crystal	symmetry	theory	result
Zn3CdTe2Se2	Fmm2	Stillinger-Weber (force field)	shear modulus (Hill average) 28.71 GPa; Young's modulus (Hill average) 74.97 GPa; highest zone-centre vibration of the computed cell 307.0 cm⁻¹; energy of mixing from Cd2TeSe and Zn2TeSe in the P-4m2 structure 7.150 meV/atom; Poisson's ratio (Hill average) 0.305; longitudinal speed of sound in a polycrystal 4.285 km/s
Mg3ZnSnSiO8	R3m	PBEsol	shear modulus (Hill average) 70.64 GPa; Young's modulus (Hill average) 185.0 GPa; highest zone-centre vibration of the computed cell 770.4 cm⁻¹; energy of mixing from Mg4SnSiO8 and Zn4SnSiO8 in the F-43m structure -3.824 meV/atom; Poisson's ratio (Hill average) 0.309; longitudinal speed of sound in a polycrystal 7.396 km/s
zinc-blende Si0.5Ge0.5	-	GFN1-xTB (tight binding)	shear modulus (Hill average) 39.12 GPa; Young's modulus (Hill average) 100.2 GPa; elastic constant C11 114.4 GPa; elastic constant C12 57.34 GPa; elastic constant C44 48.34 GPa; Poisson's ratio (Hill average) 0.281
B12P6As3BiSb2	Pm	PET-OMAD-S (machine-learned potential)	shear modulus (Hill average) 99.04 GPa; Young's modulus (Hill average) 239.1 GPa; highest zone-centre vibration of the computed cell 723.3 cm⁻¹; energy of mixing from B4P2AsSb and B4P2AsBi in the Pmm2 structure 0.351 meV/atom; Poisson's ratio (Hill average) 0.207; longitudinal speed of sound in a polycrystal 7.275 km/s
Au3CuSn4	C2/m	SevenNet-0 (machine-learned potential)	shear modulus (Hill average) 9.60 GPa; Young's modulus (Hill average) 27.56 GPa
ordered Cd0.5Hg0.5S	P-4m2	PBEsol	shear modulus (Hill average) 16.56 GPa; Young's modulus (Hill average) 45.58 GPa; energy of mixing from HgS and CdS in the F-43m structure 3.683 meV/atom; Poisson's ratio (Hill average) 0.376; longitudinal speed of sound in a polycrystal 3.658 km/s; transverse speed of sound in a polycrystal 1.631 km/s
Ag4Mg2Ge2Te5S3	P1	PET-MAD-S 1.6+D3(BJ) (machine-learned potential)	shear modulus (Hill average) 12.34 GPa; Young's modulus (Hill average) 33.31 GPa; highest zone-centre vibration of the computed cell 355.0 cm⁻¹; energy of mixing from Ag2MgGeS4 and Ag2MgGeTe4 in the Ama2 structure 25.11 meV/atom
MoW2O9	Cmmm	PBE	shear modulus (Hill average) 110.6 GPa; Young's modulus (Hill average) 273.0 GPa
Si6Ge3CSn2	P1	PET-OMat-S (machine-learned potential)	shear modulus (Hill average) 43.48 GPa; Young's modulus (Hill average) 109.4 GPa; highest zone-centre vibration of the computed cell 628.7 cm⁻¹; energy of mixing from Si3Ge2Sn and Si3C2Sn in the Cm structure 45.26 meV/atom
In6Se5S	Cm	MACE-MPA-0+D3(BJ) (machine-learned potential)	shear modulus (Hill average) 16.05 GPa; Young's modulus (Hill average) 40.52 GPa; Poisson's ratio (Hill average) 0.262
Ta4Nb2O15	Cm	MACE-MPA-0 (machine-learned potential)	shear modulus (Hill average) 45.95 GPa; Young's modulus (Hill average) 121.2 GPa; highest zone-centre vibration of the computed cell 892.9 cm⁻¹; energy of mixing from Ta2O5 and Nb2O5 in the Cm structure -1.571 meV/atom; Poisson's ratio (Hill average) 0.319; longitudinal speed of sound in a polycrystal 5.041 km/s
Cu2PdSn	P21/m	MACE-MPA-0 (machine-learned potential)	shear modulus (Hill average) 30.59 GPa; Young's modulus (Hill average) 84.25 GPa; Poisson's ratio (Hill average) 0.377; longitudinal speed of sound in a polycrystal 4.007 km/s; transverse speed of sound in a polycrystal 1.780 km/s; elastic Debye temperature 241.7 K
Bi2SSeTe	R3m	PET-OMat-S+D3(BJ) (machine-learned potential)	shear modulus (Hill average) 18.27 GPa; Young's modulus (Hill average) 46.63 GPa; elastic constant C11 72.55 GPa; elastic constant C12 23.09 GPa; elastic constant C13 23.54 GPa; elastic constant C33 40.06 GPa
Ni3Ge2	P-6m2	PET-OMat-S (machine-learned potential)	shear modulus (Hill average) 49.79 GPa; Young's modulus (Hill average) 135.2 GPa; elastic constant C11 237.2 GPa; elastic constant C12 151.0 GPa; elastic constant C13 93.62 GPa; elastic constant C33 275.0 GPa
Ag2In3	P-3m1	MACE-MPA-0 (machine-learned potential)	shear modulus (Hill average) 5.54 GPa; Young's modulus (Hill average) 15.98 GPa; elastic constant C11 55.82 GPa; elastic constant C12 45.73 GPa; elastic constant C13 38.54 GPa; elastic constant C33 54.60 GPa
Zr2RuPtNi2Si4	C222	MACE-MPA-0 (machine-learned potential)	shear modulus (Hill average) 76.84 GPa; Young's modulus (Hill average) 202.3 GPa; highest zone-centre vibration of the computed cell 460.6 cm⁻¹; energy of mixing from ZrRuNiSi2 and ZrPtNiSi2 in the I-4m2 structure 1.507 meV/atom